r²SCAN+rVV10 predicts that Pm-3m LaPb3(100) on Fm-3m Au(111) has a work of separation of 2.16 J/m^2, a shortest interatomic distance across the interface of 2.85 Å and a work function difference (LaPb3 minus Au) of -1.92 eV.

r²SCAN+rVV10 predicts that Fm-3m Rh(110) on Pm-3m NdCd(110), coincidence cell 4 has a work of separation of 3.89 J/m^2, a shortest interatomic distance across the interface of 2.63 Å and a work function difference (Rh minus NdCd) of 1.01 eV.

r²SCAN+rVV10 predicts that F-43m BP(110) on P4mm BaTiO3(110) has a work of separation of 1.54 J/m^2, a shortest interatomic distance across the interface of 1.44 Å and an interface dipole potential of 2.02 eV.

r²SCAN+rVV10 predicts that P6/mmm YB2(10-10) on Pnma Pt3Ge2(100) has a work of separation of 4.73 J/m^2, a shortest interatomic distance across the interface of 2.20 Å and a work function difference (YB2 minus Pt3Ge2) of -0.452 eV.

r²SCAN+rVV10 gives Pm-3m TbHg(111) on P4/nmm NaMgAs(001) (remark: this method failed a lab check: work of separation) a work of separation of 0.966 J/m^2.

r²SCAN+rVV10 predicts that I4/mcm Zr2Ni(110) on Fm-3m Cu(111) has a work of separation of 3.44 J/m^2, a shortest interatomic distance across the interface of 2.59 Å and a work function difference (Zr2Ni minus Cu) of -1.44 eV.

r²SCAN+rVV10 predicts that F-43m NbRuSb(100) on Fd-3m Si(100), coincidence cell 2 has a work of separation of 2.61 J/m^2, a shortest interatomic distance across the interface of 2.36 Å and an interface dipole potential of -0.951 eV.

r²SCAN+rVV10 predicts that P6_422 TaSi2(10-10) on Fm-3m Al(100), coincidence cell 3 has a work of separation of 2.78 J/m^2, a shortest interatomic distance across the interface of 2.50 Å and a work function difference (TaSi2 minus Al) of -0.435 eV.

r²SCAN+rVV10 gives Fm-3m HoAs(100) on Fm-3m Pd(100) a work of separation of 2.82 J/m^2, a shortest interatomic distance across the interface of 2.38 Å and a work function difference (HoAs minus Pd) of -1.12 eV.

r²SCAN+rVV10 gives P63mc CdS(10-10) on I41/a BaWO4(101) a work of separation of 0.554 J/m^2, a shortest interatomic distance across the interface of 2.26 Å and an interface dipole potential of 1.72 eV.

r²SCAN+rVV10 predicts that Pnma MoO3(100) on R-3m Bi2Te3(0001) has a work of separation of 0.263 J/m^2, a shortest interatomic distance across the interface of 3.28 Å and an interface dipole potential of 1.63 eV.

r²SCAN+rVV10 predicts that F-43m NiMnSb(110) on I-42d CuAlSe2(101) (remark: this method failed a lab check: work of separation) has a work of separation of 1.00 J/m^2.

r²SCAN+rVV10 gives Fm-3m LaN(100) on R-3m CdCN2(01-12) a work of separation of 0.748 J/m^2, a shortest interatomic distance across the interface of 2.33 Å and an interface dipole potential of -0.818 eV.

r²SCAN+rVV10 predicts that P4/mmm FeNi(100) on C2/m CuAl(11-2) has a work of separation of 4.20 J/m^2, a shortest interatomic distance across the interface of 2.31 Å and a work function difference (FeNi minus CuAl) of 0.0356 eV.

r²SCAN+rVV10 gives P63/mmc TaS2(0001) on P63/mmc MoTe2(0001) (remark: this method failed a lab check: work of separation) a work of separation of 0.348 J/m^2.

r²SCAN+rVV10 gives Pm-3m TiIr3(110) on Im-3m W(110) a work of separation of 5.82 J/m^2, a shortest interatomic distance across the interface of 2.52 Å and a work function difference (TiIr3 minus W) of -0.240 eV.